Computed values

CoPt2Cu2 (P-3m1) was studied in DFT-PBEsol, where its electronic density of states near the Fermi level (within about 0.2 eV) equals 0.798 states/eV per atom, its electron spin polarization in an energy window around EF equals -53.84 %, its largest atomic spin magnetic moment equals 1.833 μ_B and its orbital part of the moment on the most strongly magnetic element equals 0.104 μ_B.
Within DFT (LDA), Al5N2P2As (I-4m2) (on the lattice of Al5N2P2Sb) is found to have an electronic density of states near the Fermi level (within about 0.2 eV) of 0.087 states/eV per atom.
Within DFT-PBEsol, Fe3Cu4 (R3) (in the unit cell of Fe3Ni4) is found to have an electronic density of states near the Fermi level (within about 0.2 eV) of 0.662 states/eV per atom, an electron spin polarization in an energy window around EF of -31.92 % and a largest atomic spin magnetic moment of 2.199 μ_B.
Mg4Pt2PdAu (R-3m) was studied in r²SCAN+rVV10+SOC, where its electronic density of states near the Fermi level (within about 0.2 eV) equals 0.327 states/eV per atom.